compound; functional; remark; result
Cu(111)/LaScO3(001) interface; r2SCAN+rVV10; this method failed a lab check: a work of adhesion's change between two substrates; "reversible work per unit area to separate the interface into two free surfaces 1.19 J m-2; work of adhesion (capped at twice the metal surface energy) 1.19 J m-2; wetting angle θ 111 °"
Ag(111) on LiGaO2(100) (β-NaFeO2 structure); r2SCAN+rVV10; -; interfacial spacing d 2.23 angstrom